harmonic transition-state theory on r2SCAN+rVV10//rev-vdW-DF2 predicts that scission of surface-bound SiH₃OH into surface-bound SiH₃ and OH on Ru(101̄5) (remark: the same calculation in rev-vdW-DF2 missed its lab check on barriers; it probably has a faster way to split; only an estimate, as no saddle converged; a reactant or product has no intact minimum) has a log10 of the backward rate constant in s⁻¹ (300 °C, per site at unit coverages) of 2.1.